We ran HSE06 on C3H9Br2ITe (C2/c, #15) (remark: doubtful) and found that its electron effective mass is 4.21 m_e.
When Li2MgI4 (Imma) is calculated with PBEsol, the electron effective mass is 0.43 m_e.
When Rb2TaNbO6 (Imm2) (on the lattice of K2TaNbO6) is calculated with r²SCAN+rVV10, the electron effective mass is 0.48 m_e.
When ZrMo2O8 (P-3m1) (+2% uniaxial strain along [1-100], other dimensions held) is calculated with r²SCAN+D3(BJ), the electron effective mass is 0.86 m_e.